trinickel silicide (space group Pm-3m), Hf diffusing by the vacancy mechanism, starting from Hf on Ni's site and a vacancy of Ni, whose lowest pair has Hf moved to Si's site by r2SCAN → net Bader charge of the Hf atom in the transition state 1.55 e, Hf magnetic moment at the saddle point 0 μB, transition-state relaxation volume 10.9 Å^3, shortest Hf–Ni separation in the transition-state geometry 2.49 angstrom, shortest Hf–Si separation in the transition-state geometry 2.63 angstrom
nitrogen substituting for oxygen together with added hydrogen near the amorphous HfO$_{2}$/amorphous In$_{2}$O$_{3}$ interface, 0.6 Å into the amorphous In2O3 from interface 1 by HISS (remark: one site in one model; includes a wider rearrangement of the stack; a lower state of another sort isn't counted; the passivant doesn't stay bonded at the defect; an unsure charge correction; its depth differs with its charge; not checked against measurements) → energy change on passivation, atoms exchanged with H$_{2}$ molecules, Fermi level at midgap of amorphous In$_{2}$O$_{3}$ (negative if exothermic) -2.29 eV
am-HfO$_{2}$ with a surface OH concentration of 6.7 per nm², surface Hf atom (bonded to 6 O, and to Cl of the adsorbate; 3.2 Å below the adsorbate-free surface's top heavy atom) beside reacted SiMeCl3 (split into CH3Cl2Si (on O) and Cl (on Hf)), coverage 0.84 per nm² by r2SCAN on r2SCAN+rVV10 geometries (remark: one small patch, and a learned potential made the glass; other products may be lower) → net Bader charge of the hafnium atom in the ground state 2.63 e, final-state Bader charge of Hf, including the core-hole charge 2.75 e
rutile tin dioxide, In$_\text{Sn}$-Nb$_\text{Sn}$ associate, charge +1, spin 1/2, about Cs symmetry, nucleus: Sn with 6 O at 2.01 to 2.18 Å, 2.18 Å from the atom with the most spin by DD-PBE0 on HSE06 geometries (remark: the isotropic part lacks core polarization) → isotropic ¹¹⁹Sn hyperfine coupling constant A$_{iso}$ 102 MHz, A$_{dip}$(¹¹⁹Sn) (A∥ = A$_{iso}$ + 2A_dip) 5.42 MHz
hexagonal La$_{2}$O$_{3}$ with a bare (0001) surface, surface O atom (bonded to O and 3 La; 1.4 Å below the adsorbate-free surface's top heavy atom) beside reacted SF6 (split into F4S (on La) and 2 × F (on La)), coverage 0.83 per nm² by PBEsol ΔSCF on r2SCAN+rVV10 geometries (remark: its lab check passed, but had no case like this; other products may be lower; a little less sure, as it converged slowly) → BE(O 1s) relative to E$_{vac}$ of the surface prior to adsorption (single-line experimental calibration) 536.38 eV
β-gallium oxide (space group C2/m), Si$_\text{i}$, charge +4 by r2SCAN (remark: rough, as a distortion around the defect is nearly unstable) → spring constant for stretching between silicon and the closest oxygen atom 24.6 eV/Å², radial force constant k$_{r}$ between Si and each of the 2nd to 4th closest neighbouring O atoms 19.6 eV/Å²
outward hopping of C atoms at the RuAl(110) surface with Al/Ru termination, 1.3 C atoms/nm², from its most stable site 2.15 to 4.3 Å deep to that up to 2.15 Å deep by BEEF-vdW on rescaled rev-vdW-DF2 geometries (remark: not checked against measurements) → overall energy barrier without zero-point correction 1.28 eV
amorphous In-Ga-Zn-O (In:Ga:Zn = 1:1:2), Ga atom (bonded to 4 O; 2.91 Å from the defect) at an O vacancy (charge +2; the missing O was bonded to 2 Ga and 1 Zn; nearest metals Zn at 2.6 Å, Ga at 2.9 Å, Ga at 3.0 Å, Zn at 3.1 Å and Zn at 3.2 Å) by r2SCAN (remark: such values missed their lab check; a learned potential made the glass; includes a lasting rearrangement of the glass) → ⁷¹Ga quadrupolar coupling constant C_Q 35.2 MHz, EFG asymmetry parameter η 0.43
monoclinic zirconia (space group P2$_{1}$/c), Co$_\text{Zr}$, charge -2, spin 3/2, about C1 symmetry, nucleus: O with 3 Zr at 2.10 to 2.19 Å and 1 Co at 2.32 Å, 2.32 Å from the atom with the most spin by HSE06 → ¹⁷O principal hyperfine coupling constant (smallest in magnitude) -6.71 MHz, ¹⁷O A-tensor eigenvalue of intermediate magnitude -6.86 MHz, principal component of A(¹⁷O) with the largest absolute value -12.0 MHz, core-polarization contribution to the ¹⁷O isotropic hyperfine coupling constant 0.77 MHz
cleavage of the Y–O bond by HF in water for the YCl$_{2}$(H$_{2}$O)-OY(OH)$_{2}$(H$_{2}$O) cluster model of Y$_{2}$O$_{3}$, 3 further explicit waters, etchant at 1 mol/L, an alternative to the lowest path found, a path on which the metal first binds the new group by PBE0-D3(BJ)/SMD//B3LYP-D4 (remark: this method missed its lab check; the metal has fewer neighbors than in many solids, so may react far more easily than its film; the metal may hold too few waters; ωB97M-V's barriers on metals are below measured ones; forms with a further bridge, which can be much lower, were left out) → Δ‡G at 25 °C (greatest increase from the reactants or any preceding local minimum) 46.6 kJ mol⁻¹
clean silver (111) surface, ordered monolayer of the phosphonic acid C6H7O3P (R-PO(OH)2 → RPO3H* + ½ H2, R = phenyl), 3.47 molecules per nm², 1 per cell by optB88-vdW on rev-vdW-DF2 geometries (remark: not checked against measurements) → per-molecule reaction energy ΔE$_{r}$ (from the uncoated surface and gaseous reactant, ΔE$_{r}$ < 0 favorable) -1.58 eV
low quartz (silica), S$_\text{O}$-F$_\text{i}$ associate, charge 0, spin 1/2, about C1 symmetry, nucleus: F with 1 Si at 1.60 Å, part of the defect, 4.23 Å from the atom with the most spin by HSE06 (remark: in a test radical the isotropic part was over 25% off the all-electron value) → isotropic ¹⁹F hyperfine coupling constant 1.00 MHz, ¹⁹F dipolar hyperfine coupling T (A∥ = A$_{iso}$ + 2T) 1.80 MHz